At the r2SCAN level, Y3ZrRh4 [P4/mmm, No. 123] (-2% (001) biaxial strain) shows a volume of 19 Å3/atom.

According to r2SCAN+rVV10, TiMo2Ni [R-3m, No. 166] has a volume of 15 Å3/atom.

According to PBEsol, Ti4AlPbC2 [P-6m2] has a volume of 14 Å3/atom.

At the HSE06 level, BeCd3S4 [I-42m, No. 121] (+1% uniaxial deformation along [110]) shows a volume of 22 Å3/atom.